{"formula": "TiN(111) with a complete NH monolayer at the would-be N positions", "case": "Hf atom (bonded to 4 Br, and to 3 N of the surface) of intact adsorbed HfBr4, coverage 1.08 per nm²", "xc": "r2SCAN ΔSCF on r2SCAN+rVV10 geometries", "remark": "not checked against measurements; an idealized termination; less sure for a transition metal in a compound", "EB(Hf 4f7/2) + Φ(adsorbate-free surface) − EB(Hf 4f7/2 of Hf bonded to 4 Br in gas-phase HfBr4) [eV]": -4.78, "Hf 4f7/2 binding-energy shift excluding final-state relaxation, with the pre-adsorption surface work function added (reference: Hf bonded to 4 Br in gas-phase HfBr4) [eV]": -2.71, "final-state (FS) term of the Hf 4f7/2 CLS (ref. Hf bound to 4 Br in HfBr4 gas, adsorbate-free surface WF added) [eV]": -2.07}
{"formula": "aqueous ([GeF(OH)4]⁻ + 2 H⁺)/([GeF(OH)2]⁻ + 2 H2O) half-cell (n = 2)", "xc": "PBE0-D3(BJ)/SMD//B3LYP-D4 with no outer waters", "remark": "the same calculation in ωB97M-V/SMD missed its lab check; the method's mean absolute error on like measurements is 0.38 V", "E⁰ vs. standard hydrogen electrode [V]": -0.12}
{"formula": "α-cristobalite SiO2(101) surface with 4.9 single silanols/nm²", "case": "etch step (*NH)2(*O)SiF + HF(g) + NH3(g) → (*NH)2SiF2 + *OH + NH3(g) (HF breaking the Si-O back bond, with NH3 as the proton's relay; NH in place of two of the site's O neighbours), 1.63 nm² cell", "xc": "RPBE//r2SCAN+rVV10", "remark": "r2SCAN+rVV10 missed its lab check on barriers; a better way to the gas may need less; a higher saddle may lie on the way; a proton is already shared or passed in the adsorbed state; the saddle covers only a later part of the step", "overall barrier height (greatest energy of any state above any preceding one, desorption steps included) [eV]": 1.35}
{"formula": "Sr/Ge co-doped zinc-blende AlN (25% Sr and 25% Ge, as fractions of cation sites)", "case": "stress-free, one quasi-random Al24Sr12Ge12N48 cell", "xc": "r2SCAN+rVV10", "remark": "not checked against measurements", "ΔE relative to wurtzite [meV per formula unit]": 127.0}
{"formula": "thermal ALD cycle CoCl2 → purge → SiH2I2 → purge for CoSi2 on the Co/Si-terminated (110) surface of CoSi2", "case": "doses: 10 Pa for 2 s then 100 Pa for 10 s, with 5 s purges", "xc": "a mean-field microkinetic model on RPBE//rev-vdW-DF2 (worse than guessing on published processes)", "remark": "this model missed its lab check; growth may be false or begin too cold, as the functionals may put it too far downhill; growth from the precursor alone may be false; some by-products' volatility is assumed; no growth of CoSi2", "net number of Co atoms deposited per unit area per cycle at 400 °C [atoms/nm²]": 0.014, "net number of Si atoms deposited per unit area per cycle at 400 °C [atoms/nm²]": -0.0072}
{"formula": "gaseous HfCp(OMe)", "case": "name: (cyclopentadienyl)(methoxo)hafnium", "xc": "binary-encounter-Bethe (BEB) theory on G0W0 levels//ωB97X-D3(BJ)", "remark": "not checked against measurements; spin-contaminated", "total electron-impact ionization cross section at 50 eV [Å²]": 22.5, "total electron-impact ionization cross section at 70 eV [Å²]": 23.2, "total electron-impact ionization cross section at 100 eV [Å²]": 22.2, "total electron-impact ionization cross section at 200 eV [Å²]": 17.3, "total electron-impact ionization cross section at 500 eV [Å²]": 10.1, "total electron-impact ionization cross section at 1000 eV [Å²]": 6.09}
{"formula": "aqueous reaction of HF with Si(OH)3–NH2 (a molecular model of silicon nitride) to cleave the Si–N linkage", "case": "4 further explicit waters, etchant at 1 mol/L, associative path", "xc": "ωB97M-V/SMD//B3LYP-D4", "remark": "this method missed its lab check; the change with temperature is unreliable; ωB97M-V's Si-N barriers are far below those from measured etch rates", "Gibbs energy of activation at 80 °C taken as the largest increase from the reactants or any preceding minimum [kJ/mol]": 20.6, "per-bond log10 TST rate (rate in s⁻¹) for 1 M etchant at T = 80 °C": 9.8}
{"formula": "amorphous In-Zn-O with In:Zn = 1:5", "case": "O atom (bonded to 4 Zn at 1.90 to 2.07 Å), defect-free, quenched sample 3", "xc": "r2SCAN with semicore states", "remark": "such values missed their lab check; a learned potential made the glass", "¹⁷O quadrupolar coupling constant C_Q [MHz]": 1.46}